Calculated properties

With r²SCAN+rVV10, we obtain for tetragonal Al2TeSe2 (No. 109) an atomic volume of 28.2 Å3/atom.
Calculations on trigonal PtTe2 (No. 164) with r²SCAN+D4 yield an exfoliation energy normalised by in-plane area of 23.23 meV Å⁻².
Calculations on monoclinic Ca2Ba3Si2N6 (No. 15) with HSE yield a heat of formation of -1.06 eV/atom.
Calculations on triclinic Hf4Y16N20Cl (No. 1) (non-spin-polarized) with r²SCAN yield a mass per unit volume of 7.07 g/cm^3, a crystal binding energy relative to isolated atoms of 6.46 eV/atom and a Fermi-level density of states of 0.142 per eV per atom.
Calculations on hexagonal Sn3In3Zr10 (No. 189) with r²SCAN+rVV10 yield an atomic volume of 22.6 Å3/atom.
Calculations on the neutral bismuth vacancy in monoclinic Bi2Ba2O5 (No. 14) (bismuth chemical potential at its upper limit) with r²SCAN yield a ΔE_f of 4.63 eV.
With r²SCANh, we obtain for tetragonal Ti2SrBaO6 (No. 107) an atomic volume of 12.4 Å3/atom.
Calculations on Ca3HgCo16O32 (P1) with r²SCAN+U yield a rigidity modulus of 52 GPa and an E-modulus of 133 GPa.
Calculations on tetragonal Li3KSiO4 (No. 87) with r²SCAN yield a bulk modulus of 72 GPa.
With r²SCAN, we obtain for InHf6N3 (P21/m) a bulk modulus of 164 GPa.
Calculations on monoclinic V8MgCa7O16(10-1) (No. 12) with r²SCAN yield an IP of 2.47 eV.
Calculations on the (023) surface of Y4TeS2 (Cmcm) with r²SCAN+rVV10 yield an E_surf of 0.95 J/m^2.